At the HSE06 level, rhombohedral LiBeP in R-3m, no. 166 shows a calculated band gap of 1.7 eV.

At the PBEsol level, rhombohedral ordered Mg0.4Cd0.6Se0.2Te0.8 in R3m, no. 160 (+2.4% biaxial strain in the (10-10) plane) shows a calculated band gap of 0.4 eV.

According to GAM, trigonal BaMgZn2Al2 in P-3m1, no. 164 has a calculated band gap of 0.0 eV.

According to PBEsol, tetragonal Mg2YSi2 in P4/mmm, no. 123 (-1.6% biaxial strain in the (001) plane) has a calculated band gap of 0.0 eV.